First-principles data

Task: estimate the r2SCAN on HSE06 geometries result for Tc replacing Ti (TcTi) in tetragonal strontium titanium oxide (charge -1, spin 1, about C2h symmetry, nucleus: O with 1 Ti at 1.93 Å, 1 Tc at 1.98 Å and 2 Sr at 2.68 to 2.69 Å, 1.98 Å from the atom with the most spin, mean of 2 alike) (remark: some of the distortion may be the host's own; in a test radical the isotropic part was over 25% off the all-electron value).
Answer: isotropic part of the ¹⁷O hyperfine tensor -4.28 MHz and axial component of the ¹⁷O hyperfine tensor, (A∥ − A_iso)/2 3.21 MHz

Q: What does HSE06 give for Mg replacing Ge (MgGe) in hexagonal germanium oxide (charge +2, spin 2, about C1 symmetry, nucleus: O with 1 Ge at 1.82 Å and 1 Mg at 2.13 Å, 3.07 Å from the atom with the most spin, mean of 3 alike) (remark: a lower, rearranged state exists; the ground state is unsure)?
A: The isotropic part of the ¹⁷O hyperfine tensor is -12.6 MHz, the axial component of the ¹⁷O hyperfine tensor, (A∥ − A_iso)/2 is -33.6 MHz, the e²qQ/h for ¹⁷O is -14.4 MHz, the asymmetry parameter η is 0.69, the Voronoi spin population of the atom is 0.924 electrons and the atomic s spin population ρ_s (PAW sphere) is 0.013 electrons.

Q: What does transition-state theory with Eckart tunneling on PBE0-D3(BJ)//ωB97X-D3(BJ) give for the gas-phase reaction Ru(C2H5)Cp(CO)2 + SiH(OSiH3)3 → RuH(C2H5)(CO)2 + Si(OSiH3)3(cyclo[CHCHCHCHCH]) (second reactant: a molecular model of a hydride; surface modeled: silica) (remark: not checked against measurements)?
A: The log₁₀ of the second-order rate constant (cm³ molecule⁻¹ s⁻¹) in the infinite-pressure limit at 100 °C is -41.7, the log₁₀ of the second-order rate constant (cm³ molecule⁻¹ s⁻¹) in the infinite-pressure limit at 200 °C is -36.5, the log₁₀ of the second-order rate constant (cm³ molecule⁻¹ s⁻¹) in the infinite-pressure limit at 300 °C is -33.0 and the log₁₀ of the second-order rate constant (cm³ molecule⁻¹ s⁻¹) in the infinite-pressure limit at 400 °C is -30.6.

Task: estimate the DD-r2SCAN result for a defect pair of Ga replacing Si and vanadium replacing Si in 4H-carborundum (on the hexagonal site of Si and the quasi-cubic site of Si, net spin 1 μB at charge -1 and 2 μB at charge -2) (remark: the pair isn't bound at some charges).
Answer: ΔQ (-1/-2) 0.66 amu^½ Å and peak atomic displacement for the -1/-2 charge-state pair 0.07 Å

Q: What does G0W0@ωB97X-D3(BJ)//ωB97X-D3(BJ) give for gaseous MnCp(CO)(NH3) (name: ammine(carbonyl)(cyclopentadienyl)manganese) (remark: not checked against measurements; a ground state's spin is unsure)?
A: The binding energy of occupied level 1, counted from the highest, with levels of like energy grouped is 5.8 eV, the binding energy of occupied level 2, counted from the highest, with levels of like energy grouped is 6.0 eV, the binding energy of occupied level 3, counted from the highest, with levels of like energy grouped is 6.5 eV, the binding energy of occupied level 4, counted from the highest, with levels of like energy grouped is 7.3 eV, the binding energy of occupied level 5, counted from the highest, with levels of like energy grouped is 7.6 eV and the binding energy of occupied level 6, counted from the highest, with levels of like energy grouped is 8.6 eV.

Q: What does r2SCAN+rVV10 give for Hf(OEt)4 adsorbed on hydroxylated anatase TiO2(001), with 4.7 terminal OH per nm² (coverage 0.39 per nm², intact) (remark: the real surface's reconstruction is left out)?
A: The E_def(surface) is 2.94 eV, the E_def(adsorbate) is 2.48 eV, the adsorbate-surface interaction energy E_int at the adsorbed geometry is -8.43 eV and the nonlocal correlation contribution to the adsorption energy (dispersion) is -1.10 eV.

Task: estimate the HSE06 result for a Lu–W defect pair (LuHf–WHf) in monoclinic hafnium dioxide (charge -1, spin 1, about C1 symmetry, nucleus: W with 7 O at 1.99 to 2.19 Å, part of the defect and with the most spin) (remark: transition-metal guests' couplings missed their lab check; much of the isotropic part may be the PAW potential's error; the PAW potential made test molecules' isotropic parts too large; the orbital term is left out, and may be large; the isotropic part lacks core polarization; in a test radical the isotropic part was over 25% off the all-electron value).
Answer: isotropic component of the ¹⁸³W hyperfine interaction -179 MHz

Q: What does HSE06 give for a Si dangling bond back-bonded to three Si atoms near the Al2O3/Si(001) interface (0.5 Å into the Si from interface 2, the lower (001) face of Si against Al2O3, total charge +1, reaction: Si-H → bare Si + H in a nearby bond) (remark: one path at one site in one model; this method missed its lab check)?
A: The reverse energy barrier is 0.70 eV.